Calculated properties

- La3Ni3Si2 (lanthanum nickel silicide) [Pnma]: r2SCAN meta-GGA electrons per atom (filled shells, La 5d) 2.3, band centre from the Fermi level (filled shells, La 5d) -2.32 eV, electrons per atom (filled shells, La 4f) 0.2, band centre from the Fermi level (filled shells, La 4f) -1.78 eV, electrons per atom (filled shells, Ni 3d) 8.8, band centre from the Fermi level (filled shells, Ni 3d) -2.31 eV
- Ni3CoTe8 [C2/m]: r2SCAN+rVV10 electrons per atom (filled shells, Te 5p) 4.2, band centre from the Fermi level (filled shells, Te 5p) -3.60 eV
- PdInIrO6 [P-31c]: r2SCAN meta-GGA electrons per atom (filled shells, Pd 4d) 7.9, band centre from the Fermi level (filled shells, Pd 4d) -4.72 eV, electrons per atom (filled shells, In 5s) 0.6, band centre from the Fermi level (filled shells, In 5s) -6.44 eV, electrons per atom (filled shells, In 5p) 0.7, band centre from the Fermi level (filled shells, In 5p) -5.25 eV
- La5In3 [I4/mcm]: r2SCAN meta-GGA electrons per atom (filled shells, La 5d) 2.1, band centre from the Fermi level (filled shells, La 5d) -1.25 eV, electrons per atom (filled shells, La 4f) 0.1, band centre from the Fermi level (filled shells, La 4f) -0.76 eV, electrons per atom (filled shells, In 5s) 1.2, band centre from the Fermi level (filled shells, In 5s) -5.19 eV
- intermetallic Au5GaSn4 [P1]: r2SCAN meta-GGA electrons per atom (filled shells, Au 5d) 9.6, band centre from the Fermi level (filled shells, Au 5d) -5.01 eV, electrons per atom (filled shells, Ga 4s) 1.4, band centre from the Fermi level (filled shells, Ga 4s) -6.29 eV, electrons per atom (filled shells, Ga 4p) 2.2, band centre from the Fermi level (filled shells, Ga 4p) -4.21 eV
- Sc12Fe6Sb [Im-3]: r2SCAN meta-GGA electrons per atom (filled shells, Sc 3d) 1.9, band centre from the Fermi level (filled shells, Sc 3d) -1.49 eV, electrons per atom (filled shells, Fe 3d) 6.9, band centre from the Fermi level (filled shells, Fe 3d) -2.28 eV, electrons per atom (filled shells, Sb 5s) 1.6, band centre from the Fermi level (filled shells, Sb 5s) -10.26 eV
- C8H19N3O2SSn2 [P-1]: r2SCAN+rVV10 electrons per atom (filled shells, N 2p) 3.3, band centre from the valence band top (filled shells, N 2p) -5.39 eV, electrons per atom (filled shells, H 1s) 0.6, band centre from the valence band top (filled shells, H 1s) -5.42 eV, electrons per atom (filled shells, Sn 5s) 0.9, band centre from the valence band top (filled shells, Sn 5s) -7.11 eV
- Nb6Mo2Ga [P-3m1]: r2SCAN meta-GGA electrons per atom (filled shells, Nb 4d) 4.2, band centre from the Fermi level (filled shells, Nb 4d) -1.98 eV, electrons per atom (filled shells, Mo 4d) 5.3, band centre from the Fermi level (filled shells, Mo 4d) -2.06 eV, electrons per atom (filled shells, Ga 4s) 1.1, band centre from the Fermi level (filled shells, Ga 4s) -7.14 eV
- CaP2S6 [C2/c]: r2SCAN meta-GGA electrons per atom (filled shells, P 3p) 2.8, electrons per atom (filled shells, S 3p) 4.6, band centre from the valence band top (filled shells, S 3p) -2.41 eV
- Nb7As4 (niobium arsenide) [C2/m]: r2SCAN meta-GGA electrons per atom (filled shells, Nb 4d) 4.4, band centre from the Fermi level (filled shells, Nb 4d) -2.83 eV, electrons per atom (filled shells, As 4s) 1.4, band centre from the Fermi level (filled shells, As 4s) -12.64 eV, electrons per atom (filled shells, As 4p) 3.5, band centre from the Fermi level (filled shells, As 4p) -4.91 eV
- intermetallic Tm3Rh3Ga8 [Immm]: r2SCAN meta-GGA electrons per atom (filled shells, Tm 5d) 2.0, band centre from the Fermi level (filled shells, Tm 5d) -2.76 eV, electrons per atom (filled shells, Rh 4d) 8.4, band centre from the Fermi level (filled shells, Rh 4d) -2.68 eV, electrons per atom (filled shells, Ga 4s) 1.0, band centre from the Fermi level (filled shells, Ga 4s) -7.04 eV
- MnCu12Ga3 [P4/mmm]: r2SCAN meta-GGA electrons per atom (filled shells, Mn 3d) 5.5, band centre from the Fermi level (filled shells, Mn 3d) -3.39 eV, electrons per atom (filled shells, Cu 3d) 9.7, band centre from the Fermi level (filled shells, Cu 3d) -3.36 eV, electrons per atom (filled shells, Ga 4s) 1.4, band centre from the Fermi level (filled shells, Ga 4s) -7.19 eV
- intermetallic Y2Pt4AgAl3 [P-4m2]: r2SCAN meta-GGA electrons per atom (filled shells, Al 3p) 2.3, band centre from the Fermi level (filled shells, Al 3p) -3.60 eV
- Sc6SnSi2Se3 [C2/m]: r2SCAN meta-GGA electrons per atom (filled shells, Sc 3d) 1.8, band centre from the Fermi level (filled shells, Sc 3d) -2.33 eV, electrons per atom (filled shells, Sn 5s) 1.5, band centre from the Fermi level (filled shells, Sn 5s) -7.34 eV, electrons per atom (filled shells, Sn 5p) 3.2, band centre from the Fermi level (filled shells, Sn 5p) -1.75 eV
- intermetallic Ba2PtAu3Sn4 [P-4m2]: r2SCAN meta-GGA electrons per atom (filled shells, Sn 5s) 1.6, band centre from the Fermi level (filled shells, Sn 5s) -7.36 eV, electrons per atom (filled shells, Sn 5p) 3.1, band centre from the Fermi level (filled shells, Sn 5p) -2.96 eV
- C15H11F3N2O2Pd [Cc]: r2SCAN+rVV10 electrons per atom (filled shells, C 2p) 2.7, band centre from the valence band top (filled shells, C 2p) -5.27 eV, electrons per atom (filled shells, O 2p) 4.7, band centre from the valence band top (filled shells, O 2p) -3.67 eV, electrons per atom (filled shells, F 2p) 5.1, band centre from the valence band top (filled shells, F 2p) -6.57 eV